disilicon dinitride oxide (Cmc21), Ti_Si defect, charge -1, spin 1/2, about C1 symmetry, nucleus: N with 2 Si at 1.67 Å and 1 Ti at 1.97 Å, 1.97 Å from the atom with the most spin by r2SCAN on HSE06 geometries (remark: in a test radical the isotropic part was over 25% off the all-electron value) → ¹⁴N isotropic hyperfine coupling constant -3.88 MHz, ¹⁴N anisotropic hyperfine constant b (A∥ = a + 2b) 0.96 MHz
W at the Mo Σ3 (112) symmetric tilt GB with [1-10] tilt axis (bcc), area per solute atom of 0.73 nm² by PBEsol (remark: the same calculation in r2SCAN missed its lab check) → minimum segregation energy over all sites, relative to a substitutional site in bulk Mo (negative if bound) 0.01 eV
C (Fd-3m), interstitial F, neutral, 1 unpaired electron by r2SCAN + T-matrix and Boltzmann transport (remark: this method missed its lab check; leaves out scattering by the defect's spin or reorientation; rough, as an atom is too loosely held to be harmonic) → critical defect concentration for a 10% drop in κL at 300 K 2.4e+18 per cm³, critical defect concentration for a 50% drop in κL at 300 K 4.6e+19 per cm³
model 2 of the a-SiO2/a-InGaZnO4 interface with a nearby O vacancy and added H, depth in a-InGaZnO4 = 6.4 Å, relative to interface 2 by TASK (remark: one site in one model; shallow levels aren't counted; the passivant doesn't stay bonded at the defect; includes a wider rearrangement of the stack) → equilibrium charge state for EF = E_VBM of a-InGaZnO4 3 e, stable charge q with the Fermi energy at the amorphous InGaZnO4 conduction-band edge 1 e